Computed values

Crystal  System  Theory  Wiberg bond index between Ru and the carboxyl O of the ligand  Bond order between ruthenium and coordinated OH⁻ from Wiberg analysis  Smallest Wiberg bond order among the Ru–OH2 bonds  WBI_max(Ru–OH₂)
[Ru(C$_{3}$H$_{2}$O$_{4}$)(OH)(H$_{2}$O)$_{4}$]⁻(aq)  octahedral, singlet, ligand bound by 1 carboxyl O; ligand, in any protonation state: malonate  ωB97M-V/SMD//B3LYP-D4 with no outer waters  0.35  0.43  0.24  0.30